(12-32)-oriented PdSr4O6 surface (No. 167) by r²SCAN -> surface energy γ 1.2 J m⁻²
(10-1)-oriented MoHfSb4 surface (No. 8) by r²SCAN -> surface energy γ 0.8 J m⁻²
α-Ta5Si3 (I4/mcm), (111) surface by r²SCAN -> surface energy γ 2.5 J m⁻²
(101)-oriented NbTiB surface (No. 63) by r²SCAN -> surface energy γ 2.5 J m⁻²
(111)-oriented AuPd4B surface (No. 15) by r²SCAN -> surface energy γ 1.5 J m⁻²
(110)-oriented ordered HgGe0.5Si0.5P2 surface (No. 82) by r²SCAN -> surface energy γ 0.8 J m⁻²
(201)-oriented LaTeCl surface (No. 129) by r2SCAN+rVV10 -> surface energy γ 0.7 J m⁻²
MgPt2 (Fd-3m), (110) surface by r²SCAN -> surface energy γ 1.3 J m⁻²
Pd3Cu13 (P4/mmm), (113) surface by r²SCAN -> surface energy γ 1.6 J m⁻²
(11-2)-oriented NdS2 surface (No. 14) by r2SCAN+rVV10 (remark: may be polar) -> surface energy γ 0.9 J m⁻²
(001)-oriented CuCsO surface (No. 139) by r²SCAN -> surface energy γ 0.3 J m⁻²
A15 Mo3Pt (Pm-3n), (100) surface by r²SCAN -> surface energy γ 2.9 J m⁻²
(12-32)-oriented InPd3Mg2 surface (No. 166) by r²SCAN -> surface energy γ 1.0 J m⁻²
Sr5Cr5O14 (R-3m), (01-18) surface by r²SCAN -> surface energy γ 1.2 J m⁻²
(100)-oriented In3RbO5 surface (No. 62) by r²SCAN -> surface energy γ 0.9 J m⁻²
(221)-oriented NaCs2AsBr6 surface (No. 225) by r2SCAN+rVV10 -> surface energy γ 0.3 J m⁻²
(111)-oriented BiAuBa2 surface (No. 225) by r2SCAN+rVV10 -> surface energy γ 0.6 J m⁻²
(112)-oriented Al8W3 surface (No. 12) by r²SCAN -> surface energy γ 1.9 J m⁻²
(111)-oriented SnGa2MgN4 surface (No. 121) by r²SCAN (remark: may be polar) -> surface energy γ 2.2 J m⁻²
(212)-oriented GaPtNi2 surface (No. 123) by r²SCAN -> surface energy γ 1.9 J m⁻²
LaMg4Ni (Pmma), (101) surface, no spin by r²SCAN -> surface energy γ 0.9 J m⁻²
(211)-oriented SnZnAsP surface (No. 24) by r2SCAN+rVV10 -> surface energy γ 0.9 J m⁻²
(321)-oriented In7Pd8Zr surface (No. 221) by r²SCAN -> surface energy γ 1.1 J m⁻²
Mg(IO3)2·H2O (P21/c), (102) surface by r²SCAN -> surface energy γ 0.4 J m⁻²